Calculations on RbK4AuAs2 (space group R-3m) with MS1 (remark: doubtful) yield a harmonic mean of the directional hole effective masses of 0.987 m0.
Calculations on WNi3Cd2 (space group P4/mmm) with DFT-PBEsol yield a ΔHf of 0.03 eV per atom.
Calculations on magnetite (Fe3O4) (+1.5% strain applied along the [001] axis) with r²SCAN+rVV10 yield a magnetization M of 2.00 Bohr magnetons per atom. In experiments on unstrained Fe3O4 (magnetite, Fd-3m), the saturation moment per atom is 0.57 μB (approximate value).
With DFT (LDA), we obtain for TiSi4C5 (space group I-4m2) (remark: doubtful: it includes the strain energy of another functional's geometry) a ΔHf of -0.18 eV per atom.
With DFT (LDA), we obtain for NbW2RuC4 (space group Cmm2) a mean atomic volume of 10.2 Å³ per atom.
Calculations on Zr4AuInN2 (space group P-6m2) with DFT-PBEsol yield a bulk resistivity at room temperature of 52.5 micro-ohm cm.
With DFT-r2SCAN, we obtain for ordered SnS0.4Se0.6 (space group Immm) a highest zone-center phonon frequency of the computed cell of 186.3 cm^-1.
With GW (G₀W₀@HSE06), we obtain for Pb2Hg4Se3S3 (space group P1) (+2% biaxial strain in the (001) plane) a theoretical bandgap energy of 2.27 eV.